Within rev-vdW-DF2, an ordered monolayer of the thiol C11H24OS (R-SH → RS* + ½ H2, R = 11-hydroxyundecyl) on bare Au(111) (remark: this kind of calculation missed its lab check; without the metal adatoms that real thiolates bind; without the herringbone reconstruction) is found to have a coverage Γ of lowest E per molecule (tested at 3.92, 4.58 and 5.49) of 4.58 molecules/nm².

Within r²SCAN+rVV10, individual Cs atom on a free-standing 1H-WSe2 monolayer in which O occupies one Se site of the upper Se plane (at the transition state for passing through) is found to have a height relative to the layer mid-plane (negative below) of -0.36 Å, a net atomic charge of Cs from Bader analysis of 0.61 e, a site-projected moment of Cs (Hirshfeld scheme) of 0.06 μ_B, a N↑ − N↓ of 1 μ_B, a r_min(Cs–O) of 2.43 Å and a r_min(Cs–W) of 2.52 Å.

An O atom (bonded to 2 In and 1 Zn; 3.47 Å from the defect) at an O vacancy holding one H (charge -1; as H on metal; the missing O was bonded to 3 In and 1 Zn; nearest metals Zn at 1.7 Å, In at 1.9 Å, In at 2.7 Å, Zn at 3.1 Å and In at 3.2 Å) in amorphous phase of In-Ga-Zn-O with 5:1:6 cation stoichiometry was studied in LAK on r²SCAN geometries (remark: such values missed their lab check; a learned potential made the glass; metals trap two of the electrons, and in HSE06 such forms are almost never as stable as charge +1), where its oxygen-17 quadrupolar coupling C_Q equals 3.73 MHz.

Pt_1 on Mo(100) was studied in GGA-PBEsol, where its shortest distance to an Mo atom at the most stable adsorption site equals 2.61 Å, its perpendicular height over the clean surface's highest atom, in the most favorable site equals 1.19 Å, its Bader charge in the most favourable adsorption site equals -1.04 e and its absolute Hirshfeld spin moment of the adatom at its most stable site equals 0.00 μ_B.

C2H5 on Rh(111) with 2.5 Me-amd nm⁻² preadsorbed (1.57 nm² cell, Me-amd: N,N'-dimethylacetamidinate) was studied in rev-vdW-DF2, where its net Bader charge of the adsorbate equals -0.18 e, its ΔΦ_ads equals 0.00 eV and its highest harmonic vibrational frequency of the adsorbate equals 2992 cm-1.

Within r2SCAN meta-GGA, the N_{i}–B_{Ga} pair in α-GaN (charge 0, Cs symmetry, local vibrational mode: the 2nd highest of 10, shared by the defect's N and B) is found to have a fraction of the mode's kinetic energy localized on the defect's B atom of 0.59, a fraction of the mode's kinetic energy localized on the defect's N atom of 0.17, a squared amplitude of the normalized mass-weighted eigenvector on one N atom at a distance of 1.36 Å from the defect N of 0.17, a mode kinetic energy fraction on N at 1.66 Å from the defect's B of 0.03 and a polar angle θ of the displacement relative to c (defect B) of 88 degrees.

the gas-phase dissociative ionization e⁻ + AlMe(acac) → AlMe + acac⁺ (rearranged) + 2 e⁻ (acac: acetylacetonato) was studied in CCSD(T)//ωB97X-D3(BJ) (remark: not checked against measurements), where its 0 K thermochemical limit for the reaction equals 12.38 eV.

an α-In2Se3-type Al2Se2Te monolayer ordered Se-Al-Te-Al-Se upward (lowest form kept from a search in a 1×1 cell, on the polar form's lattice, space group C2) was studied in r²SCAN+rVV10 (remark: not checked against measurements; the gap closes away from the polar form, so it's sensitive to the k-mesh; only roughly relaxed, and may have returned to the polar or another known form), where its energy relative to the polar form equals 19.00 meV per 5-atom cell.

The O_{N}–B_{Al} pair in wurtzite AlN (space group P6_3mc, #186) (charge 0, spin 1/2, about Cs symmetry, nucleus: Al with 4 N at 1.88 to 1.94 Å, 3.25 Å from the atom with the most spin) was studied in r²SCAN on HSE06 geometries, where its ²⁷Al quadrupolar coupling constant equals -2.33 MHz and its Voronoi spin population of the atom equals 0.022 electrons.

Within ωB97M-V/SMD//B3LYP-D4, the first intermediate in the aqueous cleavage of the Si-Si bond of SiH(NH2)2-SiH3 (a cluster model of silicon-rich nitride) by HF (3 further explicit waters, etchant at 1 mol/L, associative path; at this point: adduct) is found to have a Si-Si WBO (bond to leaving group) of 0.93, a q_IAO(central Si) of 1.17 e, a leaving-silicon IAO charge of 0.30 e and a Wiberg bond index (WBI) for the new Si-F bond of 0.44.

a freestanding Hf0.5Zr0.5O2 membrane with (001) faces and 6 cation layers, derived from the polar oIII polymorph (Pca2_1) (polar axis c, Hf and Zr in alternate planes, with 1 NH3 taken up on each face per 26 Å² cell, faces named by its polarization as cut) was studied in r²SCAN+rVV10 (remark: not checked against measurements; the film left that phase as it relaxed, and what it became depends on the search; rough, as the bare film leaves this phase), where its adsorption energy per NH3 relative to the bare film (negative if favorable) equals -1.115 eV.

Within HSE06 on r²SCAN geometries, an O atom (bonded to 2 Ga and 1 Zn at 1.81 to 1.97 Å) in amorphous Ga-Zn oxide (Ga:Zn = 1:1) (defect-free, quenched sample 3) (remark: such values missed their lab check; a learned potential made the glass) is found to have an oxygen-17 quadrupolar coupling C_Q of 5.62 MHz.

Within HSE06 hybrid DFT, the V_{Zn}–F_{O} pair in wurtzite ZnO (net spin 1 μB at charge 0 and 0 μB at charge -1) (remark: such values missed their lab check) is found to have a free-to-bound emission linewidth at 0 K (electron capture in charge state 0) of 0.45 eV.

One impact of a neutral 25 eV Ar atom on α-quartz SiO2(0001) with 9.7 geminal silanols per nm², after 6.3 exchanges per nm² of OH for Cl (incident along the normal, aimed at a point 0.1 Å from the highest Si atom, on a line that passes 1.97 Å from Cl 2.7 Å above the top and 1.32 Å from H 1.7 Å above the top, slab at 0 K) was studied in r²SCAN molecular dynamics (remark: not checked against measurements; one trajectory, not a mean), where its number of the slab's bonds left broken between the atoms that remain, after relaxing equals 0.00 and its number of new bonds in the slab between the atoms that remain, after relaxing equals 0.00.

Within r2SCAN meta-GGA, an O atom (bonded to 3 Ga; 3.70 Å from the defect) at interstitial H (charge +1; as a hydroxyl; nearest metals Ga at 2.3 Å, Ga at 2.5 Å, Ga at 2.6 Å, Ga at 3.0 Å and Ga at 3.2 Å) in amorphous indium gallium oxide with an atomic In:Ga ratio of 1:5 (remark: such values missed their lab check; a learned potential made the glass) is found to have an oxygen-17 quadrupolar coupling C_Q of 5.76 MHz and an EFG asymmetry parameter η of 0.52.

An O atom (bonded to 1 Ga and 2 Zn; 3.95 Å from the defect) at an O vacancy holding one H (charge +1; as H on metal; the missing O was bonded to 1 Ga and 3 Zn; nearest metals Ga at 1.7 Å, Zn at 2.0 Å, Zn at 2.1 Å, Zn at 2.6 Å and Zn at 3.4 Å) in amorphous phase of In-Ga-Zn-O with 1:3:6 cation stoichiometry was studied in r2SCAN meta-GGA (remark: not checked against measurements; a learned potential made the glass; without the cell's charged background, about 0.2 eV higher per unit of positive charge; with the core hole its sign may differ), where its O 1s binding energy shift in the initial-state approximation, relative to the O mean in the pristine film equals -0.07 eV and its ΔE_B(O 1s, initial state) with respect to the same site in the defect-free cell equals 0.07 eV.